Computed values

Calculations on CrPd3Pt (space group Cm) with GGA-PBEsol yield a mean atomic volume of 14.3 Å3/atom.

Calculations on ordered Ga$_{2}$Si$_{0.5}$Ge$_{0.5}$Se (space group I$\bar{4}$) with HSE06 hybrid DFT yield a mean atomic volume of 23.7 Å3/atom.

Calculations on Ag2CuNTe4 (space group P-421m) with DFT-LDA yield a mean atomic volume of 24.0 Å3/atom.

With DFT-LDA, we obtain for WTi$_{2}$P$_{2}$ (space group P4/mbm) a mean atomic volume of 13.6 Å3/atom.

Calculations on ordered HgSe$_{0.6}$Te$_{0.4}$ (space group Imm2) with GGA-PBEsol yield a mean atomic volume of 31.0 Å3/atom.

With GGA-PBEsol, we obtain for MoTa$_{5}$Si$_{8}$ (space group Amm2) a mean atomic volume of 14.7 Å3/atom.

With GGA-PBEsol, we obtain for ordered Mg$_{0.2}$Zn$_{0.8}$Se$_{0.8}$S$_{0.2}$ (space group C2) (remark: doubtful: it relaxed to a cell whose proportions differ from the given one's by over 8%) a mean atomic volume of 22.4 Å3/atom.

Calculations on SnPt$_{3}$Sc$_{4}$ (space group Pmm2) with PET-OMat-S (machine-learned potential) yield a mean atomic volume of 19.9 Å3/atom.

With r2SCAN meta-GGA, we obtain for Mg4Zr4Pd7Pt (space group Cm) a mean atomic volume of 17.9 Å3/atom.

With GGA-PBEsol, we obtain for ZnAuPt$_{2}$ (space group P4/mmm) a mean atomic volume of 15.0 Å3/atom.

With r2SCAN+D3(BJ), we obtain for Sb$_{2}$TeSe$_{4}$ (space group C2/m) a mean atomic volume of 34.0 Å3/atom.

Calculations on Cr3Ni3C2N2 (space group Cm) with BEEF-vdW (remark: doubtful) yield a mean atomic volume of 9.0 Å3/atom.

Calculations on Ta$_{2}$TiSe$_{4}$ (space group C2/m) with GGA-PBEsol yield a mean atomic volume of 19.1 Å3/atom.

Calculations on Pt$_{2}$CoRh (space group R$\bar{3}$m) with r2SCAN meta-GGA (remark: doubtful) yield a mean atomic volume of 14.1 Å3/atom.

Calculations on PbSnRh$_{6}$ (space group Cmmm) with HSE12 yield a mean atomic volume of 15.2 Å3/atom.

Calculations on AgPd$_{3}$Hf$_{2}$ (space group P4mm) with GGA-PBEsol yield a mean atomic volume of 16.8 Å3/atom.

Calculations on ordered SrNa$_{2}$Se$_{1.5}$S$_{0.5}$ (space group Cm) with GGA-PBEsol yield a mean atomic volume of 26.4 Å3/atom.

With PET-MAD-S 1.6 (machine-learned potential), we obtain for RhIr$_{3}$Sr$_{2}$ (space group R$\bar{3}$m) a mean atomic volume of 19.0 Å3/atom.

With r2SCAN meta-GGA, we obtain for Ag$_{2}$CuSc$_{3}$Se$_{6}$ (space group P$\bar{3}$1m) a mean atomic volume of 21.0 Å3/atom.

Calculations on ordered Hf$_{3}$Co$_{2}$Si$_{1.5}$Ge$_{1.5}$ (space group Amm2) with GGA-PBEsol yield a mean atomic volume of 15.2 Å3/atom.

With GGA-PBEsol, we obtain for Ba$_{3}$SiGe$_{2}$O$_{9}$ (space group R$\bar{3}$m) a mean atomic volume of 12.6 Å3/atom.

With PET-MAD-S 1.6 (machine-learned potential), we obtain for SrWO4 (space group Cmc21) a mean atomic volume of 13.4 Å3/atom.

With r2SCAN meta-GGA, we obtain for Al$_{3}$RuNb$_{2}$ (space group P6$_{3}$/mmc) a mean atomic volume of 15.5 Å3/atom.

Calculations on HgAg$_{2}$GeTeSSe$_{2}$ (space group P1) with PET-OMat-S+D3(BJ) (machine-learned potential) yield a mean atomic volume of 26.3 Å3/atom.

Calculations on RuTa$_{11}$ (space group Immm) with GGA-PBEsol yield a mean atomic volume of 17.2 Å3/atom.

With GGA-PBEsol, we obtain for KHBr2 (space group P63/mmc) a mean atomic volume of 35.8 Å3/atom.

Calculations on ordered K$_{1.25}$Li$_{0.75}$O (space group P$\bar{4}$3m) with GGA-PBEsol yield a mean atomic volume of 17.3 Å3/atom.

With GGA-PBEsol, we obtain for K$_{2}$SiAsP (space group Ima2) a mean atomic volume of 27.7 Å3/atom.

With HSE06 hybrid DFT, we obtain for NaAg2Bi3ZrS8 (space group C2/m) a mean atomic volume of 23.8 Å3/atom.

Calculations on Y9Al3S2O (space group P-3m1) with vdW-DF2 yield a mean atomic volume of 26.3 Å3/atom.

Calculations on Mo$_{6}$V (space group R$\bar{3}$m) with SevenNet-l3i5 (machine-learned potential) yield a mean atomic volume of 15.6 Å3/atom.

With GGA-PBEsol, we obtain for MoAs (space group P$\bar{6}$m2) a mean atomic volume of 15.8 Å3/atom.